Simulation summary

With PBEsol at r²SCAN's lattice, we obtain for the C_O–Y_Hf pair in monoclinic HfO₂ (charge state +2, 3-fold coordinated O site, C1 symmetry) a shortest C–O bond length at the defect of 1.368 angstrom.